{"compound": "Ir6CuGa5", "space_group": "Cmmm, No. 65", "method": "r²SCAN", "volume-specific absorption cross-section σ_abs/V of a small sphere in H₂O (400–700 nm) [μm²/μm³]": 15, "volume-specific absorption cross-section σ_abs/V of a small sphere in H₂O (700–1350 nm) [μm²/μm³]": 6.9}
{"compound": "Li3Ni2CoO6", "space_group": "C2/m, No. 12", "method": "r²SCAN+U", "nearest-neighbour Ni–O distance [Å]": 1.90, "nearest-neighbour Co–O distance [Å]": 1.91, "nearest-neighbour Li–O distance [Å]": 1.99}
{"compound": "C7H9Br4NTi", "space_group": "Aea2, No. 41", "method": "r²SCAN+rVV10 shifted to the HSE06 gap", "refractive index n_a at 589 nm": 2.01, "refractive index along the b axis at 589 nm": 2.02, "n (E ∥ c, λ = 589 nm)": 1.97}
{"compound": "Ca2Ga6Al", "space_group": "P-3m1, No. 164", "method": "r²SCAN", "average Bader volume of Ca [Å3]": 14.2, "average Bader volume of Ga [Å3]": 22.3, "average Bader volume of Al [Å3]": 13.3}
{"compound": "Mg4CuGa5", "space_group": "I4", "method": "r²SCAN", "CIELAB lightness L*": 86, "a* value": 1, "b* value": -3, "CIE 1976 a,b chroma": 3}
{"compound": "Rh3Pt", "space_group": "Pm-3m", "method": "r²SCAN", "nearest-neighbour Rh–Pt distance [Å]": 2.71, "NN Rh–Rh separation [Å]": 2.71}
{"compound": "C10H22O4", "space_group": "P2_1/c, No. 14", "method": "r²SCAN+rVV10 shifted to the HSE06 gap", "energy at which direct absorption first reaches 1 per micrometre [eV]": 7.57, "computed energy difference ΔE (absorption onset minus band gap) [eV]": 0.13, "energy at which direct absorption first reaches 10 per micrometre [eV]": 8.90, "589 nm absorption coefficient due to k-conserving transitions [per μm]": 0.00, "ideal solar cell efficiency for a 0.5 μm thick absorber with direct absorption only [%]": 0.0}
{"compound": "CsRb2YBr6", "space_group": "P2_1/c, No. 14", "method": "r²SCAN+rVV10", "nearest-neighbour Y–Br distance [Å]": 2.79, "nearest-neighbour Rb–Br distance [Å]": 3.36, "nearest-neighbour Cs–Br distance [Å]": 3.46}
{"compound": "Ba8P4OF2", "space_group": "I4/mmm, No. 139", "method": "r²SCAN+rVV10", "convex hull distance ΔE_hull [meV atom⁻¹]": 53, "crystal binding energy relative to isolated atoms [eV per atom]": 4.46, "density [g/cm^3]": 4.73}
{"compound": "Ra2SrN2", "space_group": "P-3m1, No. 164", "method": "r²SCAN+rVV10", "imaginary part of the dielectric constant due to interband transitions at 3 eV": 12, "imaginary part of the dielectric constant due to interband transitions at 5 eV": 3.8}
{"compound": "MgIrIn", "space_group": "P4_2/mmc, No. 131", "method": "r²SCAN", "unscreened Drude ħω_p [eV]": 6.30, "smallest principal Drude plasma energy ħω_p [eV]": 4.60, "position of the lowest plasmon resonance [eV]": 12.66, "localized surface plasmon resonance quality factor −ε_1/ε_2 at 633 nm": 0.50, "solar absorptance of an opaque sample [%]": 40, "T_vis of a 10 nm film [%]": 59}
{"compound": "FrK2I3", "space_group": "P-3m1, No. 164", "method": "r²SCAN+rVV10", "EFG V_zz (Fr) [×10²¹ V/m²]": -12.5, "electric field gradient asymmetry η at the francium nucleus": 0.00, "EFG V_zz (K) [×10²¹ V/m²]": 0.28, "electric field gradient asymmetry η at the potassium nucleus": 0.00, "unsigned quadrupole coupling constant (QCC) of K [MHz]": 0.412, "highest NQR transition frequency for K [MHz]": 0.206}
{"compound": "Fe3GaAs", "space_group": "P-6m2, No. 187", "method": "r²SCAN", "unsigned quadrupole coupling constant (QCC) of As [MHz]": 11.3, "highest NQR transition frequency for As [MHz]": 5.65}
{"compound": "PaS3", "space_group": "P2_1/m, No. 11", "method": "r²SCAN+rVV10", "hole DOS effective mass [mₑ]": 5.3, "effective density of states at the valence band edge at 300 K [cm⁻³]": 3.1e+20, "energy spacing of the two uppermost valence bands [eV]": 0.11}
{"compound": "Hf4GaC2S", "space_group": "P-6m2", "method": "r²SCAN", "volume [Å3/atom]": 15.6}
{"compound": "TlICl4", "space_group": "Fddd, No. 70", "method": "HSE06", "computed min. direct gap [eV]": 3.07, "computed E_gap with SO coupling [eV]": 2.58, "computed min. direct gap (incl. SOC) [eV]": 3.05}